Computed values

diffusion of the interstitial B along the (103)[010] symmetric tilt grain boundary in C11b WSi2 by GGA-PBEsol (remark: not checked against measurements) -> migration barrier (along [010]) 2.89 eV, migration barrier (along [-301]) 3.12 eV, migration barrier in the easiest direction minus the bulk's 1.35 eV, migration barrier in the easiest direction minus the bulk's, plus the segregation energy -0.16 eV
HfB$_{2}$ (P6/mmm), Co diffusing by the vacancy mechanism, on the Hf sublattice, in a pair with one Hf vacancy by r2SCAN meta-GGA (remark: not checked against measurements; an upper bound; activation energies built on it missed their lab check) -> migration barrier (within the (001) plane) 4.72 eV, top of the highest hop in which the guest moves (above the lowest guest-vacancy pair) 1.26 eV
TaN (P-6m2), Be$_{\mathrm{i}}$ diffusion by RPBE on r2SCAN geometries (remark: not checked against measurements) -> migration barrier (within the (001) plane) 3.92 eV, upper bound on the migration barrier (in all three dimensions) 5.23 eV, solution energy at the highest saddle (against bulk Be) 7.04 eV
diffusion of the pair of substitutional Cl and a vacancy on Cu sites along the Σ5 (310)[001] symmetric tilt grain boundary in θ-CuAl2 by GGA-PBEsol (remark: not checked against measurements; a path might leave an antisite behind; a lower path may exist) -> migration barrier (along [1-30]) 2.60 eV
Ni$_{2}$Si (Pnma), K diffusing by the vacancy mechanism, at a Ni lattice site with a paired Ni vacancy, cell axes ordered b < a < c by RPBE on r2SCAN geometries (remark: not checked against measurements; an upper bound; activation energies built on it missed their lab check) -> migration barrier (along [010]) 1.63 eV, upper bound on the migration barrier (in all three dimensions) 1.69 eV, top of the highest hop in which the guest moves (above the lowest guest-vacancy pair) 1.56 eV
zinc-blende CdTe (F-43m), O$_{\mathrm{i}}$ diffusion, path: the lowest for long-range travel, charge 0 by r2SCAN meta-GGA (remark: not checked against measurements) -> migration barrier 0.92 eV
Mo$_{3}$Al (Pm-3n), Si diffusing by the vacancy mechanism, starting from an Si_Mo–V_Mo pair, whose minimum-energy arrangement puts Si on the Al sublattice by PBEsol on r2SCAN geometries (remark: not checked against measurements; an upper bound; activation energies built on it missed their lab check) -> migration barrier (in all three dimensions) 2.97 eV, top of the highest hop in which the guest moves (above the lowest guest-vacancy pair) 2.16 eV
diamond (C), migration of the Sb$_{\mathrm{C}}$–v$_{\mathrm{C}}$ pair, path: the lowest for long-range travel, charge -1 by HSE06 hybrid DFT (remark: depends on the cell's size) -> migration barrier 10.52 eV
Ti$_{2}$CN (I4$_{1}$/amd), Cd diffusing by the vacancy mechanism, atomically ordered alloy, impurity substituting for titanium and paired with a vacant titanium site by r2SCAN meta-GGA (remark: not checked against measurements; activation energies built on it missed their lab check) -> migration barrier (in all three dimensions) 4.20 eV, top of the highest hop in which the guest moves (above the lowest guest-vacancy pair) 1.52 eV
W (Pm-3n), Fe migration by the vacancy mechanism, on W's site, paired with a vacancy of W by PBEsol on r2SCAN geometries (remark: not checked against measurements) -> migration barrier (in all three dimensions) 2.83 eV, top of the highest hop in which the guest moves (above the lowest guest-vacancy pair) 2.48 eV, solute-vacancy binding energy (positive if they attract) 0.02 eV
MoC (P-6m2), Zr diffusing by the vacancy mechanism, on the Mo sublattice, in a pair with one Mo vacancy by RPBE on r2SCAN geometries (remark: not checked against measurements; activation energies built on it missed their lab check) -> migration barrier (within the (001) plane) 2.94 eV, upper bound on the migration barrier (in all three dimensions) 2.95 eV, top of the highest hop in which the guest moves (above the lowest guest-vacancy pair) 1.49 eV
RhSi (Pnma), Ga$_{\mathrm{i}}$ diffusion, b is the shortest and c the longest lattice vector by RPBE on r2SCAN geometries (remark: not checked against measurements) -> migration barrier (along [010]) 0.56 eV, migration barrier (within the (100) plane) 0.90 eV, migration barrier (in all three dimensions) 1.53 eV, solution energy at the highest saddle (against bulk Ga) 2.88 eV, energy of the true interstitial above the lowest form, where it takes a host atom's site 0.54 eV, migration barrier as a true interstitial, never resting on a host atom's site 1.46 eV
Ta$_{4}$N$_{3}$ (I4/mmm), Au$_{\mathrm{i}}$ diffusion, vacancy-ordered rock-salt structure by PBEsol on r2SCAN geometries (remark: not checked against measurements; a lower path may be missing) -> migration barrier (within the (001) plane) 4.53 eV, upper bound on the migration barrier (in all three dimensions) 4.98 eV, solution energy at the highest saddle (against bulk Au) 10.39 eV
TiN (Fm-3m), Rh migration by the interstitial mechanism by optB86b-vdW on r2SCAN geometries (remark: not checked against measurements) -> migration barrier (in all three dimensions) 0.50 eV, solution energy at the highest saddle (against bulk Rh) 9.86 eV
NbSi$_{2}$ (P6$_{2}$22), Be diffusing by the vacancy mechanism, on the Si sublattice, in a pair with one Si vacancy by r2SCAN meta-GGA (remark: not checked against measurements; activation energies built on it missed their lab check) -> migration barrier (within the (001) plane) 0.88 eV, upper bound on the migration barrier (in all three dimensions) 1.09 eV, top of the highest hop in which the guest moves (above the lowest guest-vacancy pair) 0.88 eV
Ti$_{3}$SiC$_{2}$ (P6$_{3}$/mmc), Os$_{\mathrm{i}}$ diffusion by optB86b-vdW on r2SCAN geometries (remark: not checked against measurements) -> migration barrier (within the (001) plane) 1.14 eV, upper bound on the migration barrier (in all three dimensions) 8.72 eV, solution energy at the highest saddle (against bulk Os) 2.42 eV
in-plane migration of the substitutional Cu plus Al-site vacancy pair along the Σ3 (112)[1-10] symmetric tilt boundary of IrAl with the CsCl structure by r2SCAN meta-GGA (remark: not checked against measurements) -> migration barrier (along [1-10]) 2.55 eV, migration barrier (along [11-1]) 3.30 eV, migration barrier in the easiest direction minus the bulk's -0.07 eV, migration barrier in the easiest direction minus the bulk's, plus the segregation energy 0.46 eV
HfC (Fm-3m), Ge$_{\mathrm{i}}$ diffusion by optB86b-vdW on r2SCAN geometries (remark: not checked against measurements) -> migration barrier (in all three dimensions) 3.03 eV, solution energy at the highest saddle (against bulk Ge) 9.67 eV, energy of the true interstitial above the lowest form, where it takes a host atom's site 1.23 eV, migration barrier as a true interstitial, never resting on a host atom's site 1.79 eV
RuSi (Pm-3m), Co migration by the vacancy mechanism, on Ru's site, paired with a vacancy of Ru by optB86b-vdW on r2SCAN geometries (remark: not checked against measurements; an upper bound; activation energies built on it missed their lab check) -> migration barrier (in all three dimensions) 3.60 eV, top of the highest hop in which the guest moves (above the lowest guest-vacancy pair) 2.76 eV
ZrSi2 (Cmcm), Al migration by the interstitial mechanism, axes c < a < b by PBEsol on r2SCAN geometries (remark: not checked against measurements) -> migration barrier (within the (010) plane) 1.39 eV, upper bound on the migration barrier (in all three dimensions) 3.38 eV, solution energy at the highest saddle (against bulk Al) 4.02 eV
RhAl (Pm-3m), Ga migration by the vacancy mechanism, on Rh's site, paired with a vacancy of Rh by r2SCAN meta-GGA (remark: not checked against measurements; an upper bound; activation energies built on it missed their lab check) -> migration barrier (in all three dimensions) 3.51 eV, top of the highest hop in which the guest moves (above the lowest guest-vacancy pair) 1.06 eV
V$_{2}$N (P-31m), Zn$_{\mathrm{i}}$ diffusion by PBEsol on r2SCAN geometries (remark: not checked against measurements) -> migration barrier (within the (001) plane) 1.20 eV, migration barrier (in all three dimensions) 2.49 eV, solution energy at the highest saddle (against bulk Zn) 6.51 eV
Ti5Si3 (P63/mcm), Sb migration by the vacancy mechanism, starting from Sb on Ti's site and a vacancy of Ti, whose lowest pair has Sb moved to Si's site by PBEsol on r2SCAN geometries (remark: not checked against measurements; an upper bound; activation energies built on it missed their lab check) -> migration barrier (along [001]) 2.47 eV, upper bound on the migration barrier (in all three dimensions) 3.19 eV, top of the highest hop in which the guest moves (above the lowest guest-vacancy pair) 0.75 eV
Ta (P4$_{2}$/mnm), Ni$_{\mathrm{i}}$ diffusion by optB86b-vdW on r2SCAN geometries (remark: not checked against measurements; a lower path may be missing; activation energies built on it missed their lab check) -> migration barrier (along [001]) 1.01 eV, upper bound on the migration barrier (in all three dimensions) 1.03 eV